{"compound": "ordered HgSe0.75S0.25", "space_group": "#31", "method": "r²SCAN+rVV10", "cell volume per atom [Å3/atom]": 28}